Crystal, Space group, Theory, Volume [A^3/atom]
MnMo2VB8, R3m, PBEsol, 8
MoY2N3, Pnma, r2SCAN, 13
HfIn2GeTe6, P-3, r2SCAN+rVV10, 32
Zn5Au3La, Pnma, r2SCAN, 18
Ta6Co7, R-3m, r2SCAN, 14
La5PbGe2O, I4/mcm, r2SCAN, 29
Sn3InSb, Cm, r2SCAN+rVV10, 27
Al3O4, C2/m, r2SCAN, 10
Mg3InN3, Pnma, r2SCAN, 13
Te2SO3, P21, r2SCAN+rVV10, 19
Mn2TiK4As4, I-42m, r2SCAN+rVV10, 27
SrGePN3, Cmc21, r2SCAN+rVV10, 15